{"formula": "CrW2Se4Te2", "sg": "P3m1, no. 156", "case": "pressure: 6 GPa", "xc": "PBEsol+DMFT", "maximum PM-phase persistent d-shell moment [Bohr magnetons]": 0.089, "largest equal-time local magnetic moment of any d shell [Bohr magnetons]": 2.071}
{"formula": "Ti2Co", "sg": "I4/mmm", "case": "-1.2% uniaxial strain along [110]", "xc": "PBEsol+DMFT", "maximum PM-phase persistent d-shell moment [Bohr magnetons]": 0.284, "largest equal-time local magnetic moment of any d shell [Bohr magnetons]": 1.650, "ratio of the quasiparticle effective mass to the band mass": 1.383}
{"formula": "IrMoTaMn", "sg": "P42/mmc, no. 131", "xc": "PBEsol+DMFT", "maximum PM-phase persistent d-shell moment [Bohr magnetons]": 3.050, "largest equal-time local magnetic moment of any d shell [Bohr magnetons]": 3.343}
{"formula": "PdMg2O3", "sg": "Immm, no. 71", "case": "shear strain of +2.25% between the [100] and [010] directions", "xc": "PBEsol+DMFT", "maximum PM-phase persistent d-shell moment [Bohr magnetons]": 1.621, "largest equal-time local magnetic moment of any d shell [Bohr magnetons]": 1.712}
{"formula": "GaCu2CoSc4", "sg": "R-3m, no. 166", "case": "-1.2% (10-10) biaxial strain", "xc": "PBEsol+DMFT", "maximum PM-phase persistent d-shell moment [Bohr magnetons]": 0.119, "largest equal-time local magnetic moment of any d shell [Bohr magnetons]": 1.424, "ratio of the quasiparticle effective mass to the band mass": 1.045}
{"formula": "Al4Fe2Mn", "sg": "R-3m, no. 166", "case": "pressure: 20 GPa", "xc": "PBEsol+DMFT", "maximum PM-phase persistent d-shell moment [Bohr magnetons]": 2.715, "largest equal-time local magnetic moment of any d shell [Bohr magnetons]": 3.020}
{"formula": "Nb2Si3C5", "sg": "I-4m2, no. 119", "xc": "PBEsol+DMFT", "maximum PM-phase persistent d-shell moment [Bohr magnetons]": 0.088, "largest equal-time local magnetic moment of any d shell [Bohr magnetons]": 1.619, "ratio of the quasiparticle effective mass to the band mass": 1.063}
{"formula": "RuO2", "sg": "C2/m", "xc": "PBEsol+DMFT", "maximum PM-phase persistent d-shell moment [Bohr magnetons]": 0.647, "largest equal-time local magnetic moment of any d shell [Bohr magnetons]": 1.724, "ratio of the quasiparticle effective mass to the band mass": 1.604}
{"formula": "In3Ni2", "sg": "P-3m1, no. 164", "case": "+1.5% [11-20] uniaxial strain", "xc": "PBEsol+DMFT", "maximum PM-phase persistent d-shell moment [Bohr magnetons]": 0.035, "largest equal-time local magnetic moment of any d shell [Bohr magnetons]": 0.955, "ratio of the quasiparticle effective mass to the band mass": 1.221}
{"formula": "Sn2MoHfS8", "sg": "C2/m, no. 12", "xc": "PBEsol+DMFT", "maximum PM-phase persistent d-shell moment [Bohr magnetons]": 1.197, "largest equal-time local magnetic moment of any d shell [Bohr magnetons]": 2.053}
{"formula": "Pd3Co", "sg": "I4/mmm, no. 139", "xc": "PBEsol+DMFT", "maximum PM-phase persistent d-shell moment [Bohr magnetons]": 1.909, "largest equal-time local magnetic moment of any d shell [Bohr magnetons]": 2.006}
{"formula": "NiHfSr2O6", "sg": "P4/mmm, no. 123", "case": "(110) plane strained biaxially by -2.25%, remaining dimensions unchanged", "xc": "PBEsol+DMFT", "maximum PM-phase persistent d-shell moment [Bohr magnetons]": 0.153, "largest equal-time local magnetic moment of any d shell [Bohr magnetons]": 1.219, "ratio of the quasiparticle effective mass to the band mass": 1.147}
{"formula": "Mn2TiSe6", "sg": "P-3m1, no. 164", "case": "pressure: 1 GPa", "xc": "PBEsol+DMFT", "maximum PM-phase persistent d-shell moment [Bohr magnetons]": 3.049, "largest equal-time local magnetic moment of any d shell [Bohr magnetons]": 3.304}
{"formula": "Pd2PtFe2Mn", "sg": "P2/m, no. 10", "case": "cell parameters taken from MnFe2PtNi2", "xc": "PBEsol+DMFT", "maximum PM-phase persistent d-shell moment [Bohr magnetons]": 3.320, "largest equal-time local magnetic moment of any d shell [Bohr magnetons]": 3.533}
{"formula": "Au5Co", "sg": "Cmmm", "case": "on the lattice of Ir5Co", "xc": "PBEsol+DMFT", "maximum PM-phase persistent d-shell moment [Bohr magnetons]": 1.225, "largest equal-time local magnetic moment of any d shell [Bohr magnetons]": 1.655, "ratio of the quasiparticle effective mass to the band mass": 3.345}
{"formula": "Sc3TiSn2N2", "sg": "P3m1", "case": "-0.8% biaxial strain in the (0001) plane", "xc": "PBEsol+DMFT", "maximum PM-phase persistent d-shell moment [Bohr magnetons]": 0.150, "largest equal-time local magnetic moment of any d shell [Bohr magnetons]": 1.574, "ratio of the quasiparticle effective mass to the band mass": 1.092}
{"formula": "Ni2HfSi2", "sg": "I4/mmm, no. 139", "case": "-1% [110] uniaxial strain", "xc": "PBEsol+DMFT", "maximum PM-phase persistent d-shell moment [Bohr magnetons]": 0.056, "largest equal-time local magnetic moment of any d shell [Bohr magnetons]": 0.963, "ratio of the quasiparticle effective mass to the band mass": 1.137}
{"formula": "CrAgTe2", "sg": "Cm, no. 8", "xc": "PBEsol+DMFT", "remark": "not the ground state", "maximum PM-phase persistent d-shell moment [Bohr magnetons]": 3.448, "largest equal-time local magnetic moment of any d shell [Bohr magnetons]": 3.644}
{"formula": "Ti2CoS4", "sg": "C2/m, no. 12", "case": "pressure: 6 GPa", "xc": "PBEsol+DMFT", "maximum PM-phase persistent d-shell moment [Bohr magnetons]": 0.640, "largest equal-time local magnetic moment of any d shell [Bohr magnetons]": 1.534, "ratio of the quasiparticle effective mass to the band mass": 1.785}
{"formula": "Fe2RuV", "sg": "P4/mmm, no. 123", "xc": "PBEsol+DMFT", "maximum PM-phase persistent d-shell moment [Bohr magnetons]": 0.830, "largest equal-time local magnetic moment of any d shell [Bohr magnetons]": 1.974, "ratio of the quasiparticle effective mass to the band mass": 1.947}
{"formula": "CrPt2Al", "sg": "P4/mmm", "xc": "PBEsol+DMFT", "maximum PM-phase persistent d-shell moment [Bohr magnetons]": 3.963, "largest equal-time local magnetic moment of any d shell [Bohr magnetons]": 4.107}
{"formula": "SnNi4S4", "sg": "I-42m", "xc": "PBEsol+DMFT", "maximum PM-phase persistent d-shell moment [Bohr magnetons]": 0.281, "largest equal-time local magnetic moment of any d shell [Bohr magnetons]": 1.049, "ratio of the quasiparticle effective mass to the band mass": 1.731}
{"formula": "SnFe5", "sg": "Cmmm, no. 65", "xc": "PBEsol+DMFT", "maximum PM-phase persistent d-shell moment [Bohr magnetons]": 2.159, "largest equal-time local magnetic moment of any d shell [Bohr magnetons]": 2.525}
{"formula": "ordered Ta0.5Nb0.5W", "sg": "Fm-3m, no. 225", "xc": "PBEsol+DMFT", "maximum PM-phase persistent d-shell moment [Bohr magnetons]": 0.046, "largest equal-time local magnetic moment of any d shell [Bohr magnetons]": 1.701, "ratio of the quasiparticle effective mass to the band mass": 1.016}
{"formula": "NiPt2PdGe2", "sg": "P3m1, no. 156", "xc": "PBEsol+DMFT", "maximum PM-phase persistent d-shell moment [Bohr magnetons]": 0.039, "largest equal-time local magnetic moment of any d shell [Bohr magnetons]": 0.965, "ratio of the quasiparticle effective mass to the band mass": 1.114}
{"formula": "PdCs2TeO6", "sg": "P-3m1, no. 164", "xc": "PBEsol+DMFT", "maximum PM-phase persistent d-shell moment [Bohr magnetons]": 0.000, "largest equal-time local magnetic moment of any d shell [Bohr magnetons]": 1.110}
{"formula": "Co3C", "sg": "R-3c, no. 167", "xc": "PBEsol+DMFT", "maximum PM-phase persistent d-shell moment [Bohr magnetons]": 0.493, "largest equal-time local magnetic moment of any d shell [Bohr magnetons]": 1.521, "ratio of the quasiparticle effective mass to the band mass": 1.887}
{"formula": "Ga2Co2Ge", "sg": "P-3m1, no. 164", "case": "+1% (0001) biaxial strain", "xc": "PBEsol+DMFT", "maximum PM-phase persistent d-shell moment [Bohr magnetons]": 0.155, "largest equal-time local magnetic moment of any d shell [Bohr magnetons]": 1.370, "ratio of the quasiparticle effective mass to the band mass": 1.350}
{"formula": "FeNaP", "sg": "P4/nmm, no. 129", "case": "pressure: 3 GPa", "xc": "PBEsol+DMFT", "maximum PM-phase persistent d-shell moment [Bohr magnetons]": 0.231, "largest equal-time local magnetic moment of any d shell [Bohr magnetons]": 1.707, "ratio of the quasiparticle effective mass to the band mass": 1.375}
{"formula": "Ni4FePt", "sg": "Pmmm, no. 47", "xc": "PBEsol+DMFT", "maximum PM-phase persistent d-shell moment [Bohr magnetons]": 2.517, "largest equal-time local magnetic moment of any d shell [Bohr magnetons]": 2.760}
{"formula": "MoRh8", "sg": "I4/mmm", "case": "-3% biaxial strain in the (001) plane, other dimensions held", "xc": "PBEsol+DMFT", "maximum PM-phase persistent d-shell moment [Bohr magnetons]": 0.091, "largest equal-time local magnetic moment of any d shell [Bohr magnetons]": 1.764, "ratio of the quasiparticle effective mass to the band mass": 1.177}
{"formula": "WTiO4", "sg": "C2/m, no. 12", "xc": "PBEsol+DMFT", "maximum PM-phase persistent d-shell moment [Bohr magnetons]": 0.071, "largest equal-time local magnetic moment of any d shell [Bohr magnetons]": 1.203, "ratio of the quasiparticle effective mass to the band mass": 1.035}